First-principles data

Formula  Space group  Theory  V/N [Å3/atom]
YBiCoS5  P-1  r2SCAN+rVV10  21
lutetium vanadium oxide (Lu2VO5)  P21/m  r2SCAN+U  13